Calculated properties

formula  symmetry  case  method  remark  result
ZrZn₂Ga  #123  -  HSE12s  -  computed VBM–CBM gap 0.0 eV
Ta₂CrMn  #123  -  RPA@r2SCAN  -  heat of formation -0.1 eV atom⁻¹
CaLaNi₂As₂  #164  -  GGA-PBEsol  -  room-temperature resistivity 20 μΩ cm
MgAlPSe  #160  -  DFT-LDA  -  mean atomic volume 23 Å³/atom
AlCoRuNi  Pmmm  -  PBEsol+SOC  -  density of states within about 0.2 eV of the Fermi energy 1.087 states/eV per atom; largest atomic spin magnetic moment 1.678 μB; largest single-atom μ_orb (magnitude) 0.101 μB
ScIn₂N₃  #164  -  SOGGA  -  hole effective mass mh* harmonically averaged over directions 0.396 m₀; G_VRH 112.4 GPa; Young's modulus (Voigt–Reuss–Hill average) 282.5 GPa; elastic constant C11 370.2 GPa; elastic constant C12 114.8 GPa
Cd₂ZrN₂  #164  -  r2SCAN+SOC  -  heat of formation -0.7 eV atom⁻¹
ScAl₂BN₄  #6  -  GGA-PBEsol  -  average electronic part of the relative permittivity 5.796; directionally averaged long-wavelength refractive index 2.408
ordered Hf₀.₅Zr₀.₅AgCuAl  #115  on the lattice of HfZrPd2Cu2Al2  r²SCAN  -  density of states within about 0.2 eV of the Fermi energy 0.313 states/eV per atom
Ta₂FeCoPt₄  #65  on the lattice of Ta2FeCoNi4  r²SCAN  -  density of states within about 0.2 eV of the Fermi energy 0.276 states/eV per atom; near-EF spin polarization -7.12 %; largest atomic spin magnetic moment 2.166 μB
MgCd₂O₃  #164  -  M08-HX  -  computed VBM–CBM gap 5.3 eV
RbAgS  P63/mmc  -  GGA-PBEsol  -  bulk modulus B0 37 GPa
ordered WNbGe₀.₅Si₃.₅  #99  -  GGA-PBEsol  -  elastic constant C33 459.7 GPa; elastic constant C44 201.1 GPa; Poisson's ratio (Hill) 0.180; longitudinal acoustic velocity (polycrystalline average) 7.212 km s⁻¹; isotropic aggregate VS 4.507 km s⁻¹; Debye temperature from elastic wave velocities 612.2 K
Pd₅Al  #12  -  GGA-PBEsol  -  wavenumber of the lowest-lying optical phonon at the Brillouin zone centre (negative if imaginary) 84.78 cm-1
ordered AlP₀.₂₅As₀.₇₅  #115  -  r²SCAN  without LO-TO splitting  top zone-centre optical mode 438 cm-1
PbCd₅Te₃S₃  #1  -  GGA-PBEsol  -  bulk modulus B0 44 GPa